Calculated properties

Formula	Space group	Theory	Result
C₂₂H₂₂CuN₈O₄	P-1, No. 2	r2SCAN+rVV10	average Bader charge of Cu 1.11 e; average Bader charge of C 0.46 e; average Bader charge of O -1.15 e; average Bader charge of N -1.06 e; average Bader charge of H 0.09 e
LaMg₂CrN₄	Pmn2₁, No. 31	DFT (r2SCAN)	average Bader charge of La 1.88 e; average Bader charge of Mg 1.69 e; average Bader charge of Cr 1.76 e; average Bader charge of N -1.75 e
GaTaF₆	Fm-3m, No. 225	DFT (r2SCAN)	average Bader charge of Ga 0.98 e; average Bader charge of Ta 3.29 e; average Bader charge of F -0.71 e
C₈H₁₀Br₂	C2/c, No. 15	r2SCAN+rVV10	average Bader charge of C -0.01 e; average Bader charge of H 0.04 e; average Bader charge of Br -0.14 e
La₂AuZn₄Al₃	P-4m2, No. 115	DFT (r2SCAN)	average Bader charge of La 1.47 e; average Bader charge of Au -1.19 e; average Bader charge of Zn -0.90 e; average Bader charge of Al 0.62 e
NaBiO2	P2/c	DFT (r2SCAN)	average Bader charge of Na 0.88 e; average Bader charge of Bi 1.75 e; average Bader charge of O -1.31 e
KBeAs	Pnma	DFT (r2SCAN)	average Bader charge of K 0.79 e; average Bader charge of Be 1.56 e; average Bader charge of As -2.35 e
Ba6Sr3In	P21/m	DFT (r2SCAN)	average Bader charge of Ba 0.47 e; average Bader charge of In -1.98 e
Ba2NpMoO6	I4/m	r2SCAN+U	average Bader charge of Ba 1.58 e; average Bader charge of Np 2.60 e; average Bader charge of Mo 2.01 e; average Bader charge of O -1.30 e
BaZnSi	P6₃/mmc, No. 194	DFT (r2SCAN)	average Bader charge of Ba 1.26 e; average Bader charge of Zn -0.16 e; average Bader charge of Si -1.10 e
La₄O₄Se₃	Amm2, No. 38	DFT (r2SCAN)	average Bader charge of La 2.05 e; average Bader charge of O -1.36 e; average Bader charge of Se -0.92 e
NiVTe	P-3m1, No. 164	r2SCAN+rVV10	average Bader charge of Ni -0.41 e; average Bader charge of V 0.84 e; average Bader charge of Te -0.43 e
LaCu₂ScO₂Se₂	P4mm, No. 99	DFT (r2SCAN)	average Bader charge of La 1.99 e; average Bader charge of Cu 0.35 e; average Bader charge of Sc 2.05 e; average Bader charge of O -1.35 e; average Bader charge of Se -1.03 e
NHS₂O₄F₂	P2₁, No. 4	r2SCAN+rVV10	average Bader charge of N -1.60 e; average Bader charge of H 0.56 e; average Bader charge of S 3.92 e; average Bader charge of O -1.34 e; average Bader charge of F -0.71 e
TiPt₂Zn₃	C2/m, No. 12	DFT (r2SCAN)	average Bader charge of Ti 1.57 e; average Bader charge of Pt -1.19 e; average Bader charge of Zn 0.27 e
Ba₂IrO₅	Pnma, No. 62	DFT (r2SCAN)	average Bader charge of Ba 1.61 e; average Bader charge of Ir 2.23 e; average Bader charge of O -1.09 e
Sr₂MgMoN₄	Pmmn, No. 59	DFT (r2SCAN)	average Bader charge of Sr 1.50 e; average Bader charge of Mg 1.69 e; average Bader charge of Mo 2.13 e; average Bader charge of N -1.71 e
Ca₂Ag₂IrO₆	C2/m, No. 12	DFT (r2SCAN)	average Bader charge of Ag 0.58 e; average Bader charge of Ca 1.59 e; average Bader charge of Ir 2.23 e; average Bader charge of O -1.10 e
MoRhPt₂	Pmm2, No. 25	DFT (r2SCAN)	average Bader charge of Mo 1.02 e; average Bader charge of Rh -0.19 e; average Bader charge of Pt -0.41 e
Fr5CuPoO2	P4/mmm	r2SCAN+rVV10	average Bader charge of Fr 0.74 e; average Bader charge of Cu 0.33 e; average Bader charge of Po -1.37 e; average Bader charge of O -1.34 e
Nb₂CuSn	P4/mmm, No. 123	DFT (r2SCAN)	average Bader charge of Nb 0.56 e; average Bader charge of Cu -0.57 e; average Bader charge of Sn -0.54 e
Sr₃Zn₃Si	C2/m, No. 12	DFT (r2SCAN)	average Bader charge of Sr 1.27 e; average Bader charge of Zn -0.87 e; average Bader charge of Si -1.20 e
AgHgSI	Pmma, No. 51	r2SCAN+rVV10	average Bader charge of Ag 0.41 e; average Bader charge of Hg 0.55 e; average Bader charge of S -0.52 e; average Bader charge of I -0.43 e
Ca6Se5	C2/m	r2SCAN+rVV10	average Bader charge of Ca 1.43 e; average Bader charge of Se -1.54 e